Simulation summary

Task: estimate the r²SCAN result for rhombohedral Pb2Hf7O16 (R-3, No. 148) (+1.8% [1-100]/[0001] shear strain).
Answer: electron effective mass 0.77 electron masses

Q: What does HSE give for monoclinic NaLiMgZrSe4 (P2/m, No. 10) (-1.5% axial strain in the [100] direction)?
A: The electron effective mass is 0.48 electron masses.

Task: estimate the LDA result for triclinic C16H11ISe (P1, No. 1).
Answer: electron effective mass 2.66 electron masses

Task: estimate the SCAN result for Ga3Al3Sb2PAs3 (Cm) (-1.5% uniaxial strain along [100]).
Answer: electron effective mass 0.23 electron masses

Q: What does revTPSS give for trigonal CaBiAsO6 (P312, No. 149)?
A: The electron effective mass is 0.42 electron masses.

Task: estimate the r²SCAN result for orthorhombic SrSnS3 (Cmcm, No. 63).
Answer: electron effective mass 0.18 electron masses

Q: What does r²SCAN give for monoclinic ordered Cd0.8Hg0.2S0.4Te0.6 (Cm, No. 8)?
A: The electron effective mass is 0.08 electron masses.

Q: What does HSE give for orthorhombic Pb3CdSSe3 (Imm2, No. 44) (+2% axial strain in the [100] direction)?
A: The electron effective mass is 0.18 electron masses.

Task: estimate the BLYP+D3(BJ) result for orthorhombic BaP2O4H4 (Ccce, No. 68) (remark: doubtful: it relaxed to a cell whose proportions differ from the given one's by over 8%).
Answer: electron effective mass 0.58 electron masses

Task: estimate the GGA-PBEsol result for In2Al5P6As (R3m) (+1.5% biaxial strain in the (11-20) plane, other dimensions held) (remark: doubtful).
Answer: electron effective mass 0.35 electron masses

Task: estimate the r²SCAN result for B-type scandium oxide.
Answer: electron effective mass 1.83 electron masses

Task: estimate the TASK result for beta-quartz-type aluminum phosphate.
Answer: electron effective mass 0.57 electron masses